Calculated properties

Task: estimate the r2SCAN+U result for the (311) spinel CdCr2O4 surface in Fd-3m (remark: may be polar).
Answer: surface energy σ 1.74 J/m²

Task: estimate the r2SCAN+rVV10 result for the (0001) surface of CrSe2 in P-3m1.
Answer: surface energy σ 0.27 J/m²

Q: What does r²SCAN give for the (001) Ca3Fe2O12Re2 surface in P1 (remark: perhaps lowered by a distortion)?
A: The surface energy σ is 0.94 J/m².

Q: What does r²SCAN give for the (101) AgAs3Ge2 surface in Cc?
A: The surface energy σ is 0.50 J/m².

Task: estimate the r²SCAN result for the (11-1) Mg4S6Si surface in Cc.
Answer: surface energy σ 0.51 J/m²

Q: What does r²SCAN give for the (010) Nb2O6Sr surface in Pbcn?
A: The surface energy σ is 0.83 J/m².

Q: What does r2SCAN+rVV10 give for the (11-20) surface of BiSbTe2S in R3m?
A: The surface energy σ is 0.49 J/m².

Task: estimate the r²SCAN result for the (11-23) CrO6Tm3 surface in R-3 (remark: may be polar).
Answer: surface energy σ 1.58 J/m²